Calculated properties

Calculations on the W interstitial in monoclinic HfO$_2$ (space group P2$_1$/c, No. 14) (charge -3, spin 1/2, about C1 symmetry, nucleus: O with 4 Hf at 2.11 to 2.26 Å, 3.64 Å from the atom with the most spin) with r2SCAN on HSE06 geometries (remark: this charge is never the stable one; in a test radical the isotropic part was over 25% off the all-electron value) yield a ¹⁷O A$_{iso}$ of -12.3 MHz and an electron–nuclear dipolar coupling constant T for ¹⁷O (A∥ = A$_{iso}$ + 2T) of -2.87 MHz.
Calculations on polar orthorhombic (Pca21) Hf$_{0.5}$Zr$_{0.5}$O$_2$ with Ga on 6.25% of the cation sites and compensating vacancies on 1.56% of the O sites (Hf$_{15}$Zr$_{15}$Ga$_2$O$_{63}$ SQS supercell, one configuration, matched to the polar phase's (001) plane at 0% biaxial strain, own lowest-energy orientation) with r2SCAN+rVV10 yield an ECN of Ga of 5.0, an average bond length of Ga of 1.965 angstrom, an ECN of Hf of 6.7, an average bond length of Hf of 2.128 angstrom, an ECN of Zr of 6.5 and an average bond length of Zr of 2.136 angstrom.
With HSE06 + Boltzmann transport with a constant mean free path, we obtain for Ni3Sn (space group Pmmn) (r2SCAN structure, axes a < c < b) (remark: not checked against measurements) a transverse ordinary magnetoresistance Δρ/ρ$_0$ (three-axis mean, B × mean free path = 100 T·nm) of 1.3 %, a transverse ordinary magnetoresistance Δρ/ρ$_0$ (three-axis mean, B × mean free path = 1000 T·nm) of 31 %, an ordinary (orbital) longitudinal magnetoresistance averaged over three axes at a field–mean-free-path product of 100 T nm of 0.99 % and an ordinary (orbital) longitudinal magnetoresistance averaged over three axes at a field–mean-free-path product of 1000 T nm of 20 %.
Calculations on PdBaSi$_3$ (space group I4mm, No. 107) (relaxed using the r2SCAN functional) with LAK yield a mean Fermi velocity v$_F$ of 7.92 ×10⁵ m/s.
With r2SCAN+rVV10, we obtain for the reaction MoCl5 → MoCl4* + Cl* at a full inhibitor layer of bis(dimethylamino)dimethylsilane (bound by SiMe2(NMe2)2 → SiC6H17N2* + ½ H2; 2.0 per nm²), less one molecule per cell, on clean (110) facet of Mo (surface cell area 1.54 nm²) (remark: not checked against measurements; other bonds change too) an E(adsorbed products) − E(separated reactants) of -7.25 eV.
Calculations on an isolated system of one neutral gallium atom and one neutral technetium atom (pair energy minus the sum of the isolated-atom energies, lowest state found) with scalar-relativistic r2SCAN (remark: not checked against measurements) yield an interatomic potential at 0.3 Å of 8435.9 eV, an interatomic potential at 0.35 Å of 5671.8 eV, an interatomic potential at 0.4 Å of 3923.2 eV, an interatomic potential at 0.45 Å of 2816.1 eV, an interatomic potential at 0.5 Å of 2071.0 eV and an interatomic potential at 0.6 Å of 1085.6 eV.
Calculations on the band of the C-H stretch of CH2 bonded to C and N (the lower in wavenumber of 2 such; 3 modes per cell) at the reacting site after the step Si-H* + Hf(NEtMe)4 → Si-Hf(NEtMe)3* + HNEtMe on hydrogen-terminated silicon (111) with one hydrogen atom on every surface atom (1.2 nm² surface cell) with r2SCAN+rVV10 (remark: not checked against measurements; this method's intensities are noisy on Si and Ge, and weak ones by twofold or more; the product may have lower forms) yield an infrared intensity per cell for polarization perpendicular to the surface of 130 km/mol.
Calculations on a substitutional Ti impurity at the Al site in B3 AlSb with r2SCAN+rVV10 with HSE06 band edges (remark: spin-orbit coupling matters here, and is left out; less sure for a partly filled d or f shell; this method missed its lab check) yield a charge-state transition level (0/+1) referenced to the VBM of 0.51 eV, a charge-state transition level (0/+1) under the CBM of 1.25 eV, a charge-state transition level (-1/0) referenced to the VBM of 1.10 eV and a charge-state transition level (-1/0) under the CBM of 0.66 eV.
With r2SCAN on PBEsol geometries, we obtain for randomly placed V atoms on Si sites in VSi2 (space group P6222) (12.2 per 100 lattice sites, or 18% of the Si sites) a g(E$_F$), electronic density of states per atom at the Fermi level of 0.53 states/(eV atom).
With LDA, we obtain for ZrO$_2$ in the tetragonal P42/nmc structure with Al replacing 6.25% of the cations, charge-balanced by vacancies on 1.56% of the O sites (Zr$_{30}$Al$_2$O$_{63}$ SQS supercell, one configuration, matched to the polar phase's (001) plane at +1% biaxial strain, own lowest-energy orientation) (remark: the same calculation in r2SCAN+rVV10 missed its lab check; the tetragonal cell is distorted, and is tetragonal only on average; functionals disagree widely) an average clamped static dielectric constant of 33.0, an out-of-plane static dielectric constant (constant strain, c axis in plane) of 38.8, a minimum principal value of the static relative permittivity tensor at fixed strain of 20.1, a middle principal static relative permittivity at fixed strain of 36.7 and a largest principal static ε$_r$ at constant strain of 42.2.
With rev-vdW-DF2, we obtain for *IrCl(CO)₃ + *AlCl₃ → *Ir(CO)₃ + *AlCl₄ on the mixed Al/Ir-terminated IrAl(110) surface (remark: this method puts whole depositions too far uphill) a reaction energy E$_{rxn}$, non-interacting separate adsorbates of -0.03 eV.
With ωB97M-V/SMD//B3LYP-D4 with 12 explicit outer waters, we obtain for the formation of [Hf(SO$_4$)(OH)$_2$(H$_2$O)$_3$] from [Hf(OH)$_4$(H$_2$O)$_2$], HSO$_4$⁻ and H⁺ in aqueous solution with release of H$_2$O (ligand, in any protonation state: sulfate) (remark: not checked against measurements, and ωB97M-V/SMD's mean absolute error on binding constants is 1.8 log units) a log_10 K (25 °C) of 11.2 and a standard reaction Gibbs energy at 25 °C of -63.9 kJ/mol.